compound; symmetry; functional; cell volume per atom [Å^3/atom]
IrRhMgY; F-43m; r²SCAN; 17.5
CoNdGe2; Cmcm; r²SCAN; 18.5
LaNi4Pd; Cmmm; r²SCAN; 14.9
FeMg2TeO6; P1; r2SCAN+U; 10.8
Ni2MnMg; P4/mmm; r²SCAN; 13.1
NiFe3P2; Pmc21; r²SCAN; 10.9
PbHg2O4; C2/m; r²SCAN; 15.7
Rh2HfY2; P4/mbm; r²SCAN; 21.6
Pu2ScTl3S6; C2/m; r2SCAN+rVV10; 25.6
La4Sb3Te; P2/c; r2SCAN+rVV10; 34.5
Ga4YLa3; P4/mmm; r²SCAN; 25.8
Ag3Rb2Cl8; P4/mmm; r2SCAN+rVV10; 25.8
Zn8Cu3Y3; Immm; r²SCAN; 16.9
Y2Cu5Ga5; Pmmm; r²SCAN; 16.0
TiCdAg2S4; I-42m; r²SCAN; 23.3
Rb3LaDy2Te6; C2/m; r2SCAN+rVV10; 37.9
AgTl2LiF8; P-1; r²SCAN; 13.8
CsKMnF4; I4mm; r2SCAN+U; 18.4
Sn4Ni2Y3; C2/m; r²SCAN; 22.6
ZrUFrTe5; Pmma; r2SCAN+rVV10; 35.5
TaHf2C2; C2/c; r²SCAN; 14.3
Mn5GeSi2; Amm2; r²SCAN; 13.1
Au2PdRhSr8; P2/m; r²SCAN; 39.4
Au5Cs8At; I-4; r²SCAN; 47.4